{"formula": "CaAu2Al4", "sg": "Pnma", "xc": "r2SCAN", "mean net atomic charge of Ca from Bader analysis [e]": 1.32, "mean net atomic charge of Au from Bader analysis [e]": -3.38, "mean net atomic charge of Al from Bader analysis [e]": 1.36}
{"formula": "AgNiO(AsO4)", "sg": "P-1", "xc": "r2SCAN+U", "ΔEf [eV/atom]": -0.9}
{"formula": "C11H21N2O5P", "sg": "P2_1", "xc": "HSE06", "calculated band gap [eV]": 5.4}
{"formula": "AuInO2", "sg": "R-3m", "xc": "r2SCAN", "G-modulus [GPa]": 35.9, "Young modulus [GPa]": 99.1, "lateral contraction ratio ν": 0.38, "ρ_calc [g cm⁻³]": 9.67, "bulk modulus [GPa]": 132, "Ranganathan–Ostoja-Starzewski anisotropy index": 3.1}